Within PBEsol, a sheet of ZrSnN2Cl2 is found to have a calculated energy band gap of 1.35 eV. In the lab, bulk GaN (P63mc) shows a band gap of 3.3 eV (298 K). a (10-10)-oriented GaN surface (5.6 Å film) was studied in PBE, where its calculated smallest direct gap equals 1.919 eV. Within r²SCAN, silicon replacing antimony (Si_Sb) (site 2 of 4) in Ga₃Al₃As₂Sb₄ (space group #1) (1 in 8) is found to have an a-axis lattice constant of 4.153 Å, a lattice parameter b of 6.946 Å, a lattice constant c of 11.13 Å, an average distance from the dopant site to its 4 nearest neighbors of 2.431 Å and a ΔV/V (per-atom volumes) of -2.327 %. Within PBEsol, the (110) surface of Li2AgIn (space group F-43m) (4.6 Å film) is found to have a work function φ of 3.46 eV. A neutral arsenic-on-antimony antisite defect (As_Sb) in Ga₂Al₂SbAs₃ (space group #38) (48-atom cell, from the pure elements) was studied in PBEsol, where its E_f equals -0.75 eV. LiCuClBr (space group #156) was studied in PBE (remark: doubtful), where its hole conductivity effective mass (directional harmonic mean) equals 1.241 m_0. a (11-20)-oriented Na₃Li₃Sb₂ surface (space group #156) (7.6 Å film) was studied in MACE-MPA-0 (machine-learned potential), where its surface formation energy equals 0.35 J m-2. Within PBEsol, BaPbTiSnO6 (space group Pm) is found to have a mixing enthalpy with respect to Pmm2 BaPbTi₂O₆ and Pmm2 BaPbSn₂O₆ of 3.339 meV/atom.